Simulation summary

Q: What does HSE06 hybrid DFT give for antimony replacing carbon in B4C [No. 8] (on the 2a site with 6 B neighbours at a mean 1.74 Å)?
A: The nearest-neighbor Sb-B distance (charge state +1) is 1.93 Å, the antimony displacement from the lattice site in the +1 charge state is 0.30 Å, the nearest-neighbor Sb-B distance (charge state -1) is 1.98 Å and the antimony displacement from the lattice site in the -1 charge state is 0.39 Å.